DFT results

Calculations on K4MoO5 in P-1 with DFT (r2SCAN) yield a calculated minimum direct energy gap of 3.25 eV.